{"formula": "SmCoC2", "sg": "Amm2", "xc": "r²SCAN", "superconducting transition temperature for μ* = 0.10 without 4f moments [K]": 0.00, "superconducting transition temperature for μ* = 0.16 without 4f moments [K]": 0.00}
{"formula": "AlCa2O6Sb", "sg": "P21/c", "case": "electron transport", "xc": "r2SCAN+SOC", "(S²σ/τ)_max at T = 300 K [×10¹⁰ W/(m K² s)]": 3.0, "(S²σ/τ)_max at T = 600 K [×10¹⁰ W/(m K² s)]": 8.2, "(S²σ/τ)_max at T = 900 K [×10¹⁰ W/(m K² s)]": 15}
{"formula": "AgCd2GaS2Se2", "sg": "Cm", "xc": "r²SCAN", "VBM shift per unit temperature at 300 K excluding lattice expansion [meV/K]": 0.10, "fixed-lattice zero-point renormalisation of the valence band edge [meV]": 37, "VB edge energy shift ΔE_v at 300 K excluding lattice expansion [meV]": 54}
{"formula": "Al2F16Sr5", "sg": "Ccce", "xc": "r²SCAN", "vibrational frequency with the highest IR intensity [cm⁻¹]": 624, "integrated intensity of the strongest infrared absorption band [km/mol]": 828, "summed IR intensity ΣI_IR [km/mol]": 5925, "maximum polar-mode LO frequency ω_LO [cm⁻¹]": 685}